Calculated properties

## triclinic Li6FeV3(PO4)6 [P1]
r2SCAN+U results
NN P–O separation: 1.51 Å
NN Li–O separation: 1.92 Å
NN V–O separation: 1.93 Å
NN Fe–O separation: 1.96 Å

## tetragonal Mg2Ga5 [I4/mmm]
r²SCAN results
EFG tensor eigenvalue Vzz for Mg: -0.18 ×10²¹ V/m²
magnesium electric field gradient (EFG) asymmetry parameter: 0.29
magnitude of the Mg quadrupole coupling constant: 0.886 MHz
highest Mg NQR frequency: 0.261 MHz

## rutile cobalt(II) fluoride
r2SCAN+U results
mean Bader atomic volume of cobalt: 9.3 Å^3
mean Bader atomic volume of fluorine: 12.9 Å^3

## cubic Ra2YbBiO6 [Fm-3m]
r²SCAN results
electron density-of-states effective mass: 5.1 mₑ
conduction-band effective DOS at 300 K: 2.9e+20 cm⁻³
spacing of the two lowest conduction bands in the spin channel of the CBM: 1.27 eV
effective mass of a hole (m*h): 3.6 mₑ
hole density-of-states effective mass: 5.0 mₑ
VB effective density of states at 300 K: 2.8e+20 cm⁻³

## monoclinic Ra2CeAg5S6 [C2/m]
r2SCAN shifted to the HSE06 gap results
calculated energy difference ΔE (absorption onset minus band gap): 0.95 eV
absorption threshold for vertical transitions at α = 10 μm⁻¹: 3.97 eV
absorption coefficient at 589 nm from direct transitions: 0.00 per μm
theoretical maximum power conversion efficiency of a 0.5 μm thick solar cell from direct absorption: 3.1 %

## TiF4 [Pnma]
r2SCAN+rVV10 results
electron effective mass along b: 3.2 mₑ

## orthorhombic Y3Ni4Ge2Si2 [Immm]
r²SCAN results
CIE L*: 73
CIE 1976 a* coordinate: 2
b* (CIELAB color): -1
CIE 1976 a,b chroma: 2

## triclinic C12H7NO3 [P-1]
r2SCAN+rVV10 results
calculated min. direct gap: 2.21 eV

## monoclinic MgAu(SeO3)2 [C2/m]
r²SCAN results
me*: 3.40 mₑ

## Li2AgNbS4 [Pmn21]
HSE06 results
calculated min. direct gap: 2.84 eV
calculated band gap including spin-orbit coupling: 2.81 eV

## La2TaPt4Ge3 [P-4m2]
r²SCAN results
plasma frequency: 3.06 eV
r.m.s. Fermi speed: 3.12 ×10⁵ m/s
resistivity–mean free path product (ρλ): 18.0 ×10⁻¹⁶ Ω m²
minimum plasma frequency: 2.37 eV
highest plasma frequency ωp in any direction: 3.35 eV
product of bulk resistivity and mean free path (ρ0λ) along the optimal axis: 15.6 ×10⁻¹⁶ Ω m²

## orthorhombic PtAu6In [Amm2]
r²SCAN results
remark: metallic, and in good metals electrons carry most of the heat
bulk/shear modulus ratio: 6.30
vl: 3.24 km/s
transverse speed of sound: 1.17 km/s
average speed of sound: 1.33 km/s
Debye characteristic temperature: 153 K
theoretical minimum κL: 0.46 W/(m·K)

## tetragonal La7MgNi2 [P4/mbm]
r²SCAN results
lanthanum 5d occupation number per atom: 2.4
lanthanum 5d band centre (filled states only, Fermi level at zero): -1.19 eV
lanthanum 4f occupation number per atom: 0.1
lanthanum 4f band centre (filled states only, Fermi level at zero): -1.05 eV
nickel 3d occupation number per atom: 8.8
nickel 3d band centre (filled states only, Fermi level at zero): -2.03 eV

## Y2Co2Ag [P4/mbm]
r²SCAN results
volume per atom: 19.8 Å³/atom

## cubic Sc2RuAg [Fm-3m]
r²SCAN results
scandium 3d occupation number per atom: 1.8
scandium 3d band centre (filled states only, Fermi level at zero): -2.01 eV
ruthenium 4d occupation number per atom: 7.6
ruthenium 4d band centre (filled states only, Fermi level at zero): -1.94 eV
silver 4d occupation number per atom: 9.7
silver 4d band centre (filled states only, Fermi level at zero): -5.71 eV

## tetragonal HfMn2Al5 [I4/mmm]
r²SCAN results
magnetization: 0.54 T
spin polarization at the Fermi level: -28 %

## orthorhombic Rb2AgCdCl5 [Cmc21]
r2SCAN+rVV10 results
EFG tensor eigenvalue Vzz for Ag: 12.2 ×10²¹ V/m²
silver electric field gradient (EFG) asymmetry parameter: 0.60
EFG tensor eigenvalue Vzz for Cd: 4.92 ×10²¹ V/m²
cadmium electric field gradient (EFG) asymmetry parameter: 0.95

## orthorhombic Sr6Ag2Ga [Fmmm]
r²SCAN results
unscreened Drude plasma energy: 2.57 eV
lowest principal unscreened plasma frequency: 1.96 eV
lowest plasmon frequency: 8.66 eV
−ε1/ε2 at 633 nm: 1.2
solar absorptance αs (opaque): 36 %
visible light transmittance of a 10 nm film: 57 %

## tetragonal ordered Zr0.5Ti0.5O2 [I41md]
r²SCAN results
volume per atom: 11.6 Å³/atom

## cubic SnTe3O8 [Ia-3]
r²SCAN results
calculated min. direct gap: 3.84 eV
calculated band gap including spin-orbit coupling: 3.79 eV

## orthorhombic CsNpWO6 [Imma]
r2SCAN+U results
maximum integrated spin magnetization within an atomic sphere: 1.82 μ_B
energy of the most stable non-altermagnetic spin configuration with respect to the most stable altermagnetic one: -2.1 meV per magnetic atom

## orthorhombic V4Mn3Ir [Pmmm]
r²SCAN results
density of states at the Fermi level with spin-orbit coupling: 0.63 per eV per atom
cohesive energy with SOC: 4.62 eV/atom

## ZnInAlO4 [Cmcm]
r²SCAN results
ΔE(VB1–VB2): 0.25 eV

## tetragonal Ti4WCo3 [P4/mmm]
r²SCAN results
density of states at the Fermi level with spin-orbit coupling: 0.65 per eV per atom
cohesive energy with SOC: 5.28 eV/atom